Calculated properties

| Compound | Symmetry | Theory | Result |
|---|---|---|---|
| Ni$_{6}$CoFe$_{3}$ | #11 | r2SCAN | Fe 3d projected DOS at the Fermi level (states/eV per Fe atom) 0.61; Co 3d projected DOS at the Fermi level (states/eV per Co atom) 0.52; Ni 3d projected DOS at the Fermi level (states/eV per Ni atom) 0.48 |
| Zn$_{5}$Au$_{6}$Zr | #65 | r2SCAN | Zr 4d projected DOS at the Fermi level (states/eV per Zr atom) 1.03; Au 5d projected DOS at the Fermi level (states/eV per Au atom) 0.067; Zn 3d projected DOS at the Fermi level (states/eV per Zn atom) 0.005 |
| Cu$_{4}$Pt$_{3}$ | #146 | r2SCAN | Pt 5d projected DOS at the Fermi level (states/eV per Pt atom) 0.77; Cu 3d projected DOS at the Fermi level (states/eV per Cu atom) 0.18 |
| Ru$_{3}$YB$_{2}$ | #191 | r2SCAN | Y 4d projected DOS at the Fermi level (states/eV per Y atom) 0.15; Ru 4d projected DOS at the Fermi level (states/eV per Ru atom) 1.01; B 2p projected DOS at the Fermi level (states/eV per B atom) 0.13 |